Computed values

1. Si(110), with one H on each top Si atom, surface Si atom (bonded to 3 Si, and to C of the adsorbate; 0.1 Å above the adsorbate-free surface's top heavy atom) beside reacted C2H4 (turned into C2H5 (with H from the slab, on Si)), coverage 0.80 per nm²: r²SCAN ΔSCF on r²SCAN+rVV10 geometries (remark: other products may be lower) binding energy Eb of the silicon 2p3/2 level with respect to the vacuum level of the surface without adsorbates (calibrated to one measured line) 104.03 eV, Si 2p3/2 binding energy shift relative to the substrate peak 0.14 eV, Si 2p3/2 core-level shift excluding final-state screening, relative to the same line of the substrate -0.15 eV, core-hole screening contribution to the Si 2p3/2 BE shift relative to the substrate signal 0.29 eV
2. dried non-crystalline SiO2 with strained, surface-exposed Si and free OH at an areal density of 1.4 nm⁻², surface Si atom (bonded to 3 O, and to C of the adsorbate; 1.2 Å below the adsorbate-free surface's top heavy atom) beside reacted C2H4 (inserted into a surface Si-O bond), coverage 0.69 per nm²: HSE06 ΔSCF on r²SCAN+rVV10 geometries (remark: its lab check passed, but had no case like this; one small patch, and a learned potential made the glass; the surface is metastable, as it has a lower form; other products may be lower) binding energy Eb of the silicon 2p3/2 level with respect to the vacuum level of the surface without adsorbates (calibrated to one measured line) 108.48 eV, Si 2p3/2 binding energy shift relative to the substrate peak -0.37 eV